Calculations on the (110) surface of Rh2ZnGe (Fm-3m) (4.2 Å film) with optB88-vdW (remark: doubtful: it includes the strain energy of another functional's geometry) yield a surface energy of 1.32 J/m².
Calculations on the (311) face of Pt (platinum) (Fm-3m, cubic) (3.5 Å thick) with BEEF-vdW yield a surface energy of 1.78 J/m². Measurements on Pt (Fm-3m) find a mean surface energy of 2.28 J/m² (solid at melting point).
With HSE, we obtain for the (001) face of Y₂Pt (Pnma, orthorhombic) (17.4 Å thick) (remark: doubtful: it includes the strain energy of another functional's geometry) a surface energy of 1.01 J/m².
With GGA-PBEsol, we obtain for the (100) surface of BeGeN2 (Pna21) (12.9 Å film) a surface energy of 2.14 J/m².
Calculations on the (110) surface of V2In (I4/mmm) (4.5 Å film) with HSE (remark: doubtful: it includes the strain energy of another functional's geometry) yield a surface energy of 1.73 J/m².
Calculations on the (110) face of ScSbSe (P4/nmm, tetragonal) (13.4 Å thick) with DFT-LDA (remark: doubtful: it includes the strain energy of another functional's geometry) yield a surface energy of 0.64 J/m².
With HSE, we obtain for the (100) surface of NaLaTiO4 (P4/nmm) (5.6 Å film) a surface energy of 0.98 J/m².
With GGA-PBEsol, we obtain for the (110) face of TaMn₂Si (Fm-3m, cubic) (6.2 Å thick) a surface energy of 2.73 J/m².
With HSE, we obtain for the (110) face of Ag₂CdSiS₂Se₂ (Fmm2, orthorhombic) (11.3 Å thick) a surface energy of 0.54 J/m².
Calculations on the (001) face of Rh₄InSe₈ (F-43m, cubic) (15.8 Å thick) with DFT-LDA (remark: doubtful: it includes the strain energy of another functional's geometry) yield a surface energy of 0.53 J/m².
Calculations on the (10-11) face of YTi₆Sn₄ (R-3m, rhombohedral) (9.6 Å thick) with r²SCAN yield a surface energy of 1.64 J/m².
Calculations on the (110) face of SrCaSi (F-43m, cubic) (12.9 Å thick) with GGA-PBEsol yield a surface energy of 0.68 J/m².
Calculations on the (100) face of Hf₂Rh₂Au (P4/mbm, tetragonal) (11.0 Å thick) with MACE-MPA-0 (machine-learned potential) yield a surface energy of 1.62 J/m².
With GGA-PBEsol, we obtain for the (001) face of AgCuF₃ (Pnma, orthorhombic) (11.0 Å thick) a surface energy of 0.29 J/m².
With r²SCAN, we obtain for the (100) surface of Nb2Se (C2/m) (20.8 Å film) a surface energy of 0.97 J/m².
Calculations on the (110) surface of Ru4CoAl5 (P4/mmm) (6.3 Å film) with r2SCAN+rVV10 (remark: doubtful: it includes the strain energy of another functional's geometry) yield a surface energy of 2.64 J/m².